Calculated properties

- amorphous SiO$_2$ film surface with an areal OH density of 4.1/nm², reaction O-H* + Si(nPr)Cl3 → O-Si(nPr)Cl2* + HCl (Si(nPr)Cl3 = trichloro(propyl)silane), supercell area 1.45 nm², p$_{gas}$ = 10 Pa: transition-state theory on rev-vdW-DF2//r²SCAN+rVV10 (remark: not checked against measurements; one patch of a glass that a learned potential made; the slab has a lower form) E$_a$ for desorption of the gaseous product (Arrhenius, 250 °C) 0.38 eV, log10[k$_{des}$(product) (s⁻¹)] at 250 °C 11.5